First-principles data

According to DFT (r2SCAN), a defect pair of a C atom occupying a N lattice site and a Mg atom occupying a B lattice site (CN–MgB) in h-boron nitride [P6_3/mmc] (at the measured lattice, charge 0, C1 symmetry) has a mean C–B distance (defect C to 2 B neighbours) of 1.468 Å and a net integrated spin magnetization of 0 μB.